First-principles data

[CHGNet 0.3.0+D3(BJ) (machine-learned potential)] Al4P2AsSb [No. 25], at 2 gigapascals (remark: without LO-TO splitting): highest optical phonon frequency at Γ = 369 cm-1
[MACE-MPA-0+D3(BJ) (machine-learned potential)] In2Al2PBi3 [Pmm2]: G_H = 14.06 GPa, polycrystalline Young's modulus (Hill) = 38.52 GPa, polycrystalline Poisson's ratio ν (Hill average) = 0.370, polycrystalline P-wave velocity = 3.291 km s⁻¹, v_t (polycrystal) = 1.496 km s⁻¹, Θ_D (elastic) = 159.7 K
[DFT (r2SCAN)] GeSe2, 2D sheet: electron affinity χ = 5.71 eV
[DFT (LDA)] W7Ta [No. 12] (remark: doubtful: it includes the strain energy of another functional's geometry): E_form = -0.05 eV per atom